Calculations on Ir3Ti3GeSi2 (space group No. 174) (-1% biaxial strain in the (0001) plane) with rSCAN yield a computed electronic band gap of 0.00 eV.